Simulation summary

[hybrid DFT (HSE06)] clausthalite (lead(II) selenide), (110)-oriented surface, film 8.6 angstroms in thickness: theoretical smallest direct gap = 1.674 eV; vs expt.: bulk PbSe (rocksalt, Fm-3m): smallest direct gap = 0.29 eV (300 K)